TiCo4Al5 [P4/mmm], Pd substituting for Co (site 2 of 2), 1 in 16
functional: r2SCAN
remark: doubtful: two programs disagree under PBEsol
lattice constant c: 15.51 Å

WTi2VC4 [R-3m], Zr substituting for W, 1 in 4
functional: MACE-MPA-0 (machine-learned potential)
substitution energy: -1.22 eV

GaAlAg2S2Te2 [No. 5]
functional: HSE06
mean distance from Ga to its 4 nearest neighbours: 2.460 Å
mean distance from Al to its 4 nearest neighbours: 2.440 Å

Au2Sn [I4/mmm], (101) surface, 10.2 Å film
functional: HSE06
calculated band gap: 0.00 eV

AuAgK2SeS [No. 8]
functional: r²SCAN+SOC
formation energy: -0.78 eV/atom

Sn3Zr5P [No. 193], point defect Pb_Sn, 1-in-12 replacement
functional: r2SCAN
density of states within about 0.4 eV of the Fermi level: 0.493 states/eV per atom

In3AuCo2Ni4 [No. 6]
functional: BLYP
density of states within about 0.4 eV of the Fermi level: 1.050 states/eV per atom
spin polarisation near the Fermi level: -51.07 %
largest spin moment on one atom: 1.841 μB

Ag8Pd [No. 139], (110) slab, 12.1 Å slab
functional: HISS
work function: 4.14 eV

SnCdAg2S4 [No. 6], neutral point defect V_Ag (site 1 of 2), relative to the pure elements, supercell of 32 atoms
functional: optB86b-vdW
remark: doubtful: it includes the strain energy of another functional's geometry
formation energy: 0.78 eV

OsFrF6 [No. 148]
functional: AM05
largest spin moment on one atom: 2.160 μB

Ga2In4P5As [No. 6]
functional: TASK
calculated widest gap near the Fermi level: 1.589 eV
calculated gap between filled and empty levels: 1.589 eV

Au2ScYGe2 [No. 156], point defect Ni_Au (7-fold site), 1-in-8 replacement
functional: HSE06
remark: doubtful: it includes the strain energy of another functional's geometry
substitution energy: -0.30 eV

Ca2Nb2SnGe [Cmcm]
functional: r2SCAN
density of states within about 0.4 eV of the Fermi level: 0.595 states/eV per atom
energy of mixing from CaNbGe and CaNbSn in the I4/mmm structure: 19.82 meV/atom

AgCo [No. 156]
functional: PBEsol
net magnetic moment: 0.85 μB/atom

SnCuPd [No. 139], (001) slab, 6.8 Å slab
functional: HSEsol
remark: doubtful: it includes the strain energy of another functional's geometry
surface energy: 0.89 J/m2

Al3Ga2PdMg3 [No. 157], neutral point defect V_Mg, periodic cell with 27 atoms
functional: HSE12
density of states within about 0.4 eV of the Fermi level: 0.272 states/eV per atom